DFT (r2SCAN) predicts that an In atom (bonded to 5 O; to 4 O without the defect; 3.20 Å from the defect) at interstitial H (charge -1; as a hydroxyl; nearest metals Zn at 2.6 Å, In at 2.7 Å, Ga at 2.7 Å, Zn at 2.8 Å and Ga at 2.9 Å) in amorphous InGaZnO4 with a low mass density of 4.75 g cm⁻³ (remark: such values missed their lab check, which had only other elements; a learned potential made the glass; metals trap two of the electrons, and in HSE06 such forms are almost never as stable as charge +1; includes a lasting rearrangement of the glass) has a ¹¹⁵In quadrupolar coupling constant C_Q of -151 MHz and an asymmetry η_Q of the quadrupole coupling tensor of 0.50.